First-principles data

- a bilayer of H-WSTe (S-W-Te from the bottom) on MoSe2 midway between AbA BaB and AbA CbC stacking, sites lettered from the bottom, anions in capitals, strained to a common lattice: RPA@PBEsol on r2SCAN+rVV10 geometries (remark: not checked against measurements; sensitive to the layer spacing, which this method didn't relax) relative energy with respect to AbA BaB stacking 17.11 meV per unit cell